* Cl6GaRb2Ti (space group C2/m): r2SCAN+U+rVV10 shifted to the HSE06 gap refractive index at 589 nm (at 3° from b) 1.92, refractive index at 589 nm (nearly perpendicular to the ab plane) 1.93, refractive index at 589 nm (at 4° from a) 1.98
* Co3P2Sm (space group Pmmn): r²SCAN volume 13 Å³ per atom
* CsCuSe2TeZr (space group Cmcm): r2SCAN+rVV10 calculated least direct gap 0.07 eV, calculated band gap with spin-orbit coupling 0.00 eV
* Ag5La6Pt (space group Cmmm): r²SCAN electrons per atom (filled shells, Ag 4d) 9.7, band centre from the Fermi level (filled shells, Ag 4d) -5.08 eV
* As3In2Na2 (space group C2/m): r2SCAN+rVV10 volume 25 Å³ per atom
* F4RaSr (space group I4_1/amd): r²SCAN nearest neighbours (Sr–F) 2.56 Å, nearest neighbours (Ra–F) 2.73 Å
* Cl6HgSr (space group P-1): r2SCAN+rVV10 hole mass (at 10° from c) 0.70 m_e, hole mass (at 18° from [110]) 2.7 m_e, hole mass (at 20° from [1−10]) 9.6 m_e
* HfNbSn (space group I4/mmm): r²SCAN interband ε2 (0.5 eV) 51, interband ε2 (0.75 eV) 46, interband ε2 (1 eV) 32, interband ε2 (1.25 eV) 25, interband ε2 (1.5 eV) 23, interband ε2 (2 eV) 23